Computed values

We ran r2SCAN+rVV10 on the reaction Si2H5* + H* → SiH2* + SiH4(g) (elimination from an adsorbed fragment; the group's SiH3 leaves with the other site's H) at two bonded surface atoms (Ge-Si2H5 and Ge-H) on hydrogen-passivated germanium (110) surface outside the reaction site (1.36 nm² cell) (remark: not checked against measurements) and found that its barrier height is 2.19 eV.

When the ligand transfer F* + TiCl4 → Cl* + TiFCl3, which hands Cl to a top Zr atom (originally bonded to 6 F; already with 1 Cl in place of as many F) on ZrF4(100) in the β phase (1.54 nm² cell) is calculated with RPBE//r2SCAN+rVV10 (remark: r2SCAN+rVV10 missed its lab check on barriers; a higher saddle may lie on the way; a lower path may exist), the activation barrier relative to the adsorbed state is 1.23 eV, the transition state energy with respect to the separated reactants is 1.92 eV, the backward barrier from the adsorbed product state is 0.97 eV and the maximum energy climb along the path through desorption, from any state to a later one is 1.92 eV.